Formula	Space group	Case	Method	Remark	Result
HfO2	Pca21	La on Hf's site next to N on O's site, in its lowest form at each charge	DD-r2SCAN	not checked against measurements	ε(+/2+) − Ev 2.01 eV; shift per unit pressure of the (+2/+1) defect level measured from the valence band edge, ET − EV 1 meV/GPa; pressure coefficient of the (+2/+1) transition level relative to the conduction band, as depth below the CBM 10 meV/GPa
alpha-aluminum oxide	R-3c	(C_Al–Ga_Al) defect complex, charge +2, spin 1/2, about C1 symmetry, nucleus: Al with 6 O at 1.86 to 2.02 Å, 2.02 Å from the atom with the most spin	HSE06 hybrid DFT	the isotropic part lacks core polarization	isotropic hyperfine parameter a for ²⁷Al -10.3 MHz; ²⁷Al anisotropic hyperfine constant b (A∥ = a + 2b) 0.93 MHz
rutile titania	-	(Al_Ti–Ga_Ti) defect complex, charge -1, spin 1/2, about C1 symmetry, nucleus: Ti with 6 O at 1.82 to 2.19 Å, 2.19 Å from the atom with the most spin	PBEsol on HSE06 geometries	this charge is never the stable one	A_iso(⁴⁷Ti) 1.68 MHz; axial component of the ⁴⁷Ti hyperfine tensor, (A∥ − a_iso)/2 -0.14 MHz; CQ(⁴⁷Ti) -8.35 MHz; integrated spin magnetization in the atom's Voronoi volume -0.017 electrons
zinc-blende GaP	F-43m	Mg on Ga's site next to N on P's site, charge -1, atom: N with 3 Ga at 2.00 Å and 1 Mg at 2.11 Å, part of the defect	HSE06 ΔSCF on r2SCAN geometries	such values missed their lab check; one k-point can split like atoms by about 0.3 eV	N 1s core-level binding energy shift relative to substitutional N on the P site in charge state 0 -0.80 eV
a-InGaZnO₄ model prepared by cooling at 3 K/ps	-	O atom (bonded to 2 In, 1 Ga and 1 Zn; 2.73 Å from the defect) at interstitial H (charge +1; as a hydroxyl; nearest metals Zn at 2.3 Å, Zn at 2.4 Å, Zn at 2.5 Å, Ga at 2.6 Å and In at 2.9 Å)	LAK on r2SCAN geometries	such values missed their lab check; a learned potential made the glass; includes a lasting rearrangement of the glass	¹⁷O quadrupolar coupling constant C_Q 3.00 MHz
subsurface interstitial O under the Si-terminated ZrSi2(021) surface	-	axes c < a < b, 1.6 O atoms/nm², most stable site up to 2.58 Å deep	rev-vdW-DF2	-	height of O relative to the top atomic plane of the clean surface -2.85 angstrom; distance from the oxygen atom to its nearest silicon neighbor 1.66 angstrom; distance from the oxygen atom to its nearest zirconium neighbor 2.03 angstrom; q_Bader(O) -1.48 e
amorphous Ga-Zn-O with Ga:Zn = 2:1	-	Zn atom (neighbours O at 1.92, 2.12, 2.23 and 2.32 Å; H at 1.66 Å; nearest metal Ga at 2.90 Å; 1.66 Å from the defect) at interstitial H (charge -1; as H on metal; nearest metals Zn at 1.7 Å, Ga at 1.7 Å, Ga at 3.2 Å, Ga at 3.3 Å and Ga at 3.4 Å)	LAK on r2SCAN geometries	such values missed their lab check; a learned potential made the glass; usually not the lowest form at this charge; includes a lasting rearrangement of the glass	⁶⁷Zn quadrupolar coupling constant C_Q -22.7 MHz; EFG asymmetry parameter η 0.74
gaseous SiBr2I	-	name: dibromoiodosilyl radical	G0W0@ωB97X-D3(BJ)//ωB97X-D3(BJ)	not checked against measurements	EB of occupied level 1 (numbered from the HOMO, degenerate levels grouped) 8.7 eV; EB of occupied level 2 (numbered from the HOMO, degenerate levels grouped) 10.2 eV; EB of occupied level 3 (numbered from the HOMO, degenerate levels grouped) 10.5 eV; EB of occupied level 4 (numbered from the HOMO, degenerate levels grouped) 11.0 eV; EB of occupied level 5 (numbered from the HOMO, degenerate levels grouped) 11.4 eV; EB of occupied level 6 (numbered from the HOMO, degenerate levels grouped) 11.5 eV
amorphous In-Zn oxide (In:Zn = 5:1)	-	O atom (bonded to 3 In; 3.79 Å from the defect) at interstitial H (charge -1; as a hydroxyl; nearest metals Zn at 2.2 Å, In at 2.3 Å, In at 2.6 Å, In at 2.8 Å and In at 3.4 Å)	r2SCAN meta-GGA	not checked against measurements; a learned potential made the glass; it may ionize in a larger cell; metals trap two of the electrons, and in HSE06 such forms are almost never as stable as charge +1; without the cell's charged background, about 0.2 eV higher per unit of positive charge; with the core hole its sign may differ	O 1s BE shift (initial state only) vs. mean O BE of the defect-free film 0.04 eV; initial-state O 1s core-level shift (CLS) from the same atom's binding energy in the pristine structure 0.09 eV
cubic boron nitride	F-43m	(O_N–V_B) defect complex, q = 0, S = 1, approx. C3v	r2SCAN on HSE06 geometries	such values missed their lab check; not corrected for spin contamination	axial ZFS DSS from the spin-spin interaction alone 3946 MHz; unsigned ZFS E value (electron spin dipolar term only) 0.00 MHz
second intermediate in the aqueous cleavage of the Si-Si bond of SiH3-SiH3 (a cluster model of silicon) by water	-	6 further explicit waters, in pure water, associative path; at this point: with the bond broken and a new group on the center	B3LYP-D4/C-PCM	-	distance between the central Si and the leaving Si 4.188 angstrom; d(Si–O) of the new bond 1.664 angstrom; angle subtended at the central atom by the added group and the leaving group 43 °
tetragonal STO	-	Ni_Ti center, charge -2, spin 1, about C4h symmetry, nucleus: Ni with 6 O at 2.04 Å, part of the defect and with the most spin	PBEsol on HSE06 geometries	not checked against measurements; some of the distortion may be the host's own	NQCC of ⁶¹Ni 0.00 MHz
diffusion of the interstitial F along the coincidence interface of tetragonal MoSi2(110) with Ti-terminated TiN(111)	-	surface cell ratio 4:9, misorientation 0.1°, ε1 = 0.9% and ε2 = 0.6% in TiN	RPBE	the same calculation in r2SCAN missed its lab check; an idealized interface	barrier height for diffusive migration along [-111] 1.38 eV; in-plane hopping barrier perpendicular to [-111] 1.38 eV; minimum migration barrier over directions, relative to the bulk value 1.09 eV; migration barrier in the easiest direction minus the bulk's, plus the segregation energy -2.68 eV
an extra Ir atom in borophosphosilicate glass with three B and two P to 14 Si	-	Fermi level at mid-gap	HSE06 on r2SCAN geometries	not checked against measurements; the glass is a bond-switching model	charge state with the lowest formation energy 0.00 e
(0001) face of wurtzite-structure ZnO after hydroxylation, carrying 5.6 OH bridges per nm²	-	Sn atom (in C3H10NOSn; bonded to O, C and N, and to 2 O of the surface) of the adsorbed product of the step O-SnMe(NMe2)2* + H2O → O-SnMe(NMe2)(OH)* + HNMe2 (earlier: SnMe(NMe2)3 binds at O-H and loses NMe2 as HNMe2), at a coverage of 0.92/nm²	r2SCAN on r2SCAN+rVV10 geometries	the slab has an unscreened polarization field; the product may have lower forms	Bader charge on Sn in the ground state 2.15 e; Bader charge of Sn with the core hole (hole charge included) 2.37 e; increase in the adsorbate's Bader electron population with the core hole (an overestimate of the charge transfer) 0.38
single niobium atom on free-standing monolayer 1H-MoS₂ with O in place of both S atoms of one column	-	-	HSE06+rVV10 on r2SCAN+rVV10 geometries	the same calculation in r2SCAN+rVV10 missed its lab check	transition-state energy for penetration relative to the free atom -1.88 eV; saddle-point energy for permeation through the sheet, relative to an adatom on the pristine sheet 0.81 eV
Si at the coincidence interface of Rh(111) with Ti(0001)	-	one solute atom per 1.00 nm², matched at 16:13 surface cells, rotated by 13.9°, Ti strained by 1.6% and 1.6%	r2SCAN meta-GGA	not checked against measurements; an idealized interface, with no sites tried inside the Ti; a lower structure may exist; the conductor would break within itself first	free-surface segregation energy in rhodium, solute on the Rh fracture surface, referenced to a bulk substitutional site (negative if bound) -0.60 eV
one N atom on free-standing monolayer h-BN, single B vacancy with 3 rim atoms replaced by O	-	translocation transition state	rev-vdW-DF2 on r2SCAN+rVV10 geometries	the highest hop lies on one face, not in the crossing; the top is a crossing of two spin states, not a saddle; changing places with one of the sheet's atoms may be far easier	total m_spin 1 μB; magnitude of the largest atomic moment opposing the main one, in its PAW sphere 0.14 μB; maximum atomic magnetic moment, absolute value integrated over the PAW sphere 0.85 μB
amorphous oxide with a metal composition of In:Ga:Zn = 1:2:1	-	O atom (bonded to 1 In and 3 Zn; 3.27 Å from the defect) at an O vacancy holding two H (charge +2; as one H on metal and a hydroxyl; the missing O was bonded to 2 In, 1 Ga and 1 Zn; nearest metals Zn at 2.0 Å, In at 2.2 Å, In at 2.3 Å, Ga at 2.5 Å and In at 3.4 Å)	r2SCAN meta-GGA	not checked against measurements; a learned potential made the glass; without the cell's charged background, about 0.2 eV higher per unit of positive charge; with the core hole its sign may differ	O 1s BE shift (initial state only) vs. mean O BE of the defect-free film 0.43 eV; initial-state O 1s core-level shift (CLS) from the same atom's binding energy in the pristine structure 0.07 eV
hydroxylated MgO(111) surface with 13.1 bridging OH groups per nm²	-	surface O atom (bonded to H and 3 Mg, and to Mg of the adsorbate; 0.1 Å above the adsorbate-free surface's top heavy atom; one of 2 alike) beside the adsorbed product of the step O-Mg(C5H5)* + O3 → O-Mg(C5H5O3)* (earlier: MgCp2 binds at O-H and loses Cp as CpH), at a coverage of 1.09/nm²	r2SCAN on r2SCAN+rVV10 geometries	the product may have lower forms	Bader charge on O in the ground state -1.49 e; Bader charge of O with the core hole (hole charge included) -0.90 e; range (max − min) of O 1s shifts over like atoms in the initial-state approximation 0.22 eV
bare Ta(110)	-	C atom (in C2H2; bonded to H and C, and to 3 Ta of the surface; one of 2 alike) of reacted C2H4 (split into C2H2 (on Ta) and 2 × H (on Ta)), coverage 0.81 per nm²	r2SCAN ΔSCF on r2SCAN+rVV10 geometries	other products may be lower	binding energy of the C 1s photoemission line (zero at the Fermi level, calibrated using one measured line) 283.41 eV
Pt(MeCp)Me3 adsorbed on bare Al(111)	-	coverage 0.91 per nm², intact	vdW-DF2	the same calculation in r2SCAN+rVV10 missed its lab check; at best metastable, as a reacted form is lower in r2SCAN+rVV10	binding energy to the surface (negative if bound) -0.52 eV
reaction Hf(NH2)CpCl2* → Hf(HCl)Cp(NH)Cl* on Hf/N-terminated HfN(100)	-	-	rev-vdW-DF2	this method puts whole depositions too far uphill	ΔrE for separately adsorbed species 2.79 eV
conversion of surface-bound H₂O to surface-bound OH and one H adatom on Ir(111) with acac preadsorbed at an areal density of 3.1 nm⁻²	-	1.61 nm² cell, acac: acetylacetonate	harmonic transition-state theory on rev-vdW-DF2	this method missed its lab check on clean surfaces' barriers; the layer has a lower arrangement that the search missed; the barrier may be too high, as the path starts above the reactants' lowest state; counts from the reactant's rearranged layer; the top may be too high, as its layer is in a higher form than the reactant's; the search may have missed a lower arrangement of the layer; any barrier to entering the layer is left out	base-10 logarithm of the reaction probability per incident gas molecule at 300 °C, if not blocked by the layer -3.0